Calculated properties

| Crystal | Space group | Functional | Remark | Formation energy [eV/atom] | experiment |
|---|---|---|---|---|---|
| Al$_5$Bi$_2$In$_3$P$_6$ | R3m | DFT (r2SCAN) | - | -0.34 | - |
| Au$_3$Sc$_2$Y | P4/mmm | rev-vdW-DF2 | - | -0.86 | - |
| KNaPRb | P6$_3$mc | PET-OMat-S (machine-learned potential) | - | -0.25 | - |
| RbS$_4$TlY$_2$ | P-6m2 | DFT-LDA | doubtful: it includes the strain energy of another functional's geometry | -1.79 | - |
| O$_6$SrTeZr | P312 | DFT (r2SCAN) | - | -2.53 | - |
| ZnRhCuSi | F-43m | DFT-LDA | doubtful: it includes the strain energy of another functional's geometry | -0.20 | - |
| Cl$_5$FTiZr | I4mm | SevenNet-l3i5 (machine-learned potential) | not the ground state | -1.88 | - |
| Co$_2$IrNb | P4/mmm | N12 | - | -0.36 | - |
| PbS$_2$Se$_2$Sn$_2$Zn | Cm | MACE-MPA-0 (machine-learned potential) | - | -0.50 | - |
| VPtNi | P-6m2 | r2SCAN+rVV10 | - | -0.36 | - |
| AgZn$_3$ | P-6m2 | PET-MAD-S 1.6 (machine-learned potential) | - | -0.03 | AgZn3 (P63/mmc): formation enthalpy -21.8 kJ/mol (298 K) |
| HgMg$_4$O$_6$Zn | C2/m | SevenNet-0+D3(BJ) (machine-learned potential) | - | -2.13 | - |
| ErFTe | P4/nmm | SOGGA | doubtful: it includes the strain energy of another functional's geometry | -2.46 | - |
| F$_6$KOs | R-3 | vdW-DF-cx | - | -2.28 | - |
| zircon-type O$_4$ScV | I4$_1$/amd | DFT (PBEsol) | - | -2.98 | - |
| InPt$_5$Si | P4/mmm | AM05 | - | -0.56 | - |
| Ag$_2$Cu$_2$TiZr$_3$ | I4mm | BEEF-vdW | - | -0.07 | - |
| AuClO$_2$Sr$_2$ | R-3m | MACE-MPA-0 (machine-learned potential) | - | -2.19 | - |
| Cs2AuBr | Fm-3m | vdW-DF3-opt2 | - | -1.20 | - |
| Pb5S4Se | R-3m | r2SCAN+rVV10 | - | -0.72 | - |
| PbGe2Br6 | C2/m | LAK | doubtful: it includes the strain energy of another functional's geometry | -0.85 | - |
| MgNa$_2$S$_4$Sn | I-4 | DFT (PBEsol) | doubtful: it relaxed to a cell whose proportions differ from the given one's by over 8% | -0.99 | - |
| Mg$_2$S$_3$Se$_2$Zn$_3$ | R3m | hybrid DFT (HSE06) | doubtful: it includes the strain energy of another functional's geometry | -1.10 | - |
| AlCu$_2$Y | R-3m | DFT (PBEsol) | - | -0.36 | - |
| Ba3HfSnPbO9 | P3m1 | DFT (PBEsol) | - | -2.51 | - |
| Ga5P2Sb3 | I-4m2 | DFT-LDA | - | -0.19 | - |
| AlC$_2$SnY$_6$ | Fm-3m | DFT (r2SCAN) | - | -0.72 | - |
| AsMgNa | P4/nmm | DFT (r2SCAN) | - | -0.80 | - |
| AsLaPd$_2$Sb | Cmcm | PET-OMat-S (machine-learned potential) | - | -0.87 | - |
| MgCd2SSe2 | P3m1 | TPSS | - | -0.82 | - |
| Mo4C | I41/amd | DFT (PBEsol) | - | 0.24 | - |
| As$_3$AuIn$_4$Sb$_2$ | Imm2 | DFT (PBEsol) | - | -0.03 | - |